r2SCAN + SOC predicts that free carriers (electrons) in MgZn2S3 (space group Cmc21) has a Seebeck coefficient at 300 K and a carrier concentration of 1e+18 cm⁻³ of -307 μV/K, a Seebeck coefficient at 300 K and a carrier concentration of 1e+19 cm⁻³ of -131 μV/K and a Seebeck coefficient at 300 K and a carrier concentration of 1e+20 cm⁻³ of -35 μV/K.